Simulation summary

| crystal | space group | functional | remark | formation energy [eV/atom] |
|---|---|---|---|---|
| CsH2I | Pmmn | GGA-PBEsol | - | -0.85 |
| Rb2SrSnTe4 | I-42m | SCAN+rVV10 | doubtful: it includes the strain energy of another functional's geometry | -1.04 |
| LiAl₃In₂S₄Se₄ | P4̄, #81 | r²SCAN | - | -1.03 |
| Fe5AlSi4 | P4/mmm | MACE-MPA-0 (machine-learned potential) | - | -0.50 |
| BaScAu | P4/nmm, #129 | rev-vdW-DF2 | doubtful: it includes the strain energy of another functional's geometry | -0.56 |
| GaAlBi₂ | R3m, #160 | rev-vdW-DF2 | doubtful: it includes the strain energy of another functional's geometry | 0.05 |
| PtAgHg₃Cu₃ | Pmmm, #47 | HSE | doubtful: it includes the strain energy of another functional's geometry | 0.01 |
| Bi2S2Te | R3m | rev-vdW-DF2 | - | -0.40 |
| Mg₃YLu₂Ir₂Au | Amm2, #38 | PET-MAD-S 1.6 (machine-learned potential) | - | -0.73 |
| RuNi3Pt2 | Amm2 | GGA-PBEsol | - | 0.04 |
| In₂AlGa₂As₄Sb | Cm, #8 | GGA-PBEsol | - | -0.23 |
| Sr₆Pt₂Au | P3̄1m, #162 | r²SCAN+SOC | doubtful: it includes the strain energy of another functional's geometry | -0.63 |
| TaTiWMo₅ | P4₂/mmc, #131 | optB88-vdW | doubtful: it includes the strain energy of another functional's geometry | -0.13 |
| FeAgPd₅Cu₂ | Fmm2, #42 | MACE-MPA-0 (machine-learned potential) | - | -0.07 |
| In₂PSb | P2₁/m, #11 | r²SCAN | - | 0.07 |
| Sc₂In₂GaN₅ | C2/m, #12 | GGA-PBEsol | - | -0.74 |
| LiCu₂Ag₂Zn₄ | Immm, #71 | GGA-PBEsol | - | -0.08 |
| Cs₂ThI₆ | Fm3̄m, #225 | r²SCAN | - | -1.82 |
| HfZr₂MoC₄ | R3m, #160 | BLYP | doubtful: it includes the strain energy of another functional's geometry | -0.80 |
| Be₂SbN₃ | Cmc2₁, #36 | PET-OMat-S (machine-learned potential) | - | -0.44 |
| Co₂Ni₂Ge₃Si₅ | Cm, #8 | optB88-vdW | doubtful: it includes the strain energy of another functional's geometry | -0.20 |
| AgCuSb | I4/mmm, #139 | MACE-MPA-0 (machine-learned potential) | - | 0.05 |
| SrCa₂Zn₂ | P4/mbm, #127 | PET-OMAD-S (machine-learned potential) | doubtful: it relaxed to a cell whose proportions differ from the given one's by over 8% | -0.14 |
| ScTiSnN | P6₃mc, #186 | HSE | doubtful: it includes the strain energy of another functional's geometry | -1.23 |
| Sm₂CN₂O₂ | P3̄m1, #164 | MACE-MPA-0 (machine-learned potential) | - | -2.25 |
| L12 Pt3Ag | Pm-3m | GGA-PBEsol | - | 0.03 |
| Sr₂Ca₃Bi₂O₂ | P4̄m2, #115 | SevenNet-0 (machine-learned potential) | - | -1.77 |
| CsSnBiI6 | P-31c | r²SCAN | doubtful: it includes the strain energy of another functional's geometry | -0.96 |
| RbBS3 | P21/c | OFR2 | doubtful: it includes the strain energy of another functional's geometry | -0.82 |
| RbIrPoO₆ | P312, #149 | LDA | doubtful: it includes the strain energy of another functional's geometry | -1.22 |
| CoPd₂PtNi₈B₄ | Cm, #8 | r²SCAN | - | -0.20 |
| Fe₄Co₈In₃Ga | Pm3̄m, #221 | LDA | doubtful: it includes the strain energy of another functional's geometry | 0.03 |